r2SCAN meta-GGA predicts that Sr2MgAg2 [No. 12] has a Sr 4d projected DOS at the Fermi level (states/eV per Sr atom) of 0.64 and an Ag 4d projected DOS at the Fermi level (states/eV per Ag atom) of 0.027.